Simulation summary

When Zn2P2S7 (C2) is calculated with r²SCAN, the stiffness matrix element C44 is 15.7 GPa, the stiffness matrix element C55 is 16.4 GPa, the stiffness matrix element C66 is 27.4 GPa, the stiffness matrix element C15 is -7.0 GPa, the stiffness matrix element C25 is 7.5 GPa and the stiffness matrix element C35 is 16.6 GPa. We ran r²SCAN on Au3P11 (Cm) and found that its stiffness matrix element C11 is 203 GPa, its stiffness matrix element C12 is 19.8 GPa, its stiffness matrix element C13 is 49.1 GPa, its stiffness matrix element C22 is 109 GPa, its stiffness matrix element C23 is 43.3 GPa and its stiffness matrix element C33 is 104 GPa. When AgGaGeS4 (I-4) is calculated with r²SCAN, the stiffness matrix element C11 is 59.4 GPa, the stiffness matrix element C12 is 21.9 GPa, the stiffness matrix element C13 is 36.5 GPa, the stiffness matrix element C33 is 56.5 GPa, the stiffness matrix element C44 is 27.0 GPa and the stiffness matrix element C66 is 22.5 GPa. We ran r2SCAN+U and HSE06 on NiCoMnF6 (P42nm) and found that its stiffness matrix element C11 is 127 GPa, its stiffness matrix element C12 is 106 GPa, its stiffness matrix element C13 is 89.3 GPa, its stiffness matrix element C33 is 194 GPa, its stiffness matrix element C44 is 35.5 GPa and its stiffness matrix element C66 is 88.3 GPa. When CaZn3O4 (Cm) is calculated with r²SCAN, the stiffness matrix element C44 is 22.5 GPa, the stiffness matrix element C55 is 16.3 GPa, the stiffness matrix element C66 is 29.0 GPa, the stiffness matrix element C15 is 3.2 GPa, the stiffness matrix element C25 is 0.2 GPa and the stiffness matrix element C35 is 1.7 GPa. We ran PBEsol+U on CrW2Se2S4 (R3m) and found that its stiffness matrix element C46 is 0.7 GPa. When YInWO6 (P42nm) is calculated with r²SCAN, the stiffness matrix element C11 is 228 GPa, the stiffness matrix element C12 is 164 GPa, the stiffness matrix element C13 is 128 GPa, the stiffness matrix element C33 is 382 GPa, the stiffness matrix element C44 is 62.3 GPa and the stiffness matrix element C66 is 160 GPa. We ran r2SCAN+U and HSE06 on BiMg2FeO6 (R3) and found that its stiffness matrix element C11 is 285 GPa, its stiffness matrix element C12 is 116 GPa, its stiffness matrix element C13 is 96.9 GPa, its stiffness matrix element C33 is 258 GPa, its stiffness matrix element C44 is 84.4 GPa and its stiffness matrix element C14 is 5.1 GPa. When TmAgSe2 (P212121) is calculated with r²SCAN, the stiffness matrix element C11 is 84.3 GPa, the stiffness matrix element C12 is 40.0 GPa, the stiffness matrix element C13 is 46.0 GPa, the stiffness matrix element C22 is 86.2 GPa, the stiffness matrix element C23 is 50.7 GPa and the stiffness matrix element C33 is 103 GPa. When LuYO2(O2) (Cm) is calculated with r²SCAN, the stiffness matrix element C44 is 88.4 GPa, the stiffness matrix element C55 is 99.1 GPa, the stiffness matrix element C66 is 74.9 GPa, the stiffness matrix element C15 is -48.3 GPa, the stiffness matrix element C25 is 16.9 GPa and the stiffness matrix element C35 is 8.5 GPa. We ran r²SCAN on chalcopyrite-type LiPN2 and found that its stiffness matrix element C11 is 280 GPa, its stiffness matrix element C12 is 22.2 GPa, its stiffness matrix element C13 is 123 GPa, its stiffness matrix element C33 is 222 GPa, its stiffness matrix element C44 is 166 GPa and its stiffness matrix element C66 is 102 GPa. We ran r²SCAN on SrMgSi2P4 (I-4) and found that its stiffness matrix element C11 is 143 GPa, its stiffness matrix element C12 is 56.5 GPa, its stiffness matrix element C13 is 46.3 GPa, its stiffness matrix element C33 is 51.3 GPa, its stiffness matrix element C44 is 36.1 GPa and its stiffness matrix element C66 is 21.8 GPa. We ran r²SCAN on Nb12WO33 (C2) and found that its stiffness matrix element C46 is 2.3 GPa. We ran r2SCAN+rVV10 and r2SCAN on HgAsP (P3m1) and found that its stiffness matrix element C11 is 102 GPa, its stiffness matrix element C12 is 20.0 GPa, its stiffness matrix element C13 is 11.8 GPa, its stiffness matrix element C33 is 29.7 GPa, its stiffness matrix element C44 is 3.1 GPa and its stiffness matrix element C14 is -4.2 GPa. We ran r2SCAN+rVV10 and r2SCAN on LaGaSe2 (Cm) and found that its stiffness matrix element C46 is 1.4 GPa. We ran r²SCAN on wurtz-stannite Ag2ZnSiS4 and found that its stiffness matrix element C11 is 96.5 GPa, its stiffness matrix element C12 is 48.8 GPa, its stiffness matrix element C13 is 36.7 GPa, its stiffness matrix element C22 is 99.7 GPa, its stiffness matrix element C23 is 58.8 GPa and its stiffness matrix element C33 is 122 GPa.